First-principles data

[r2SCAN+rVV10] TiHfS3Se (P3m1): theoretical smallest direct gap = 0.411 eV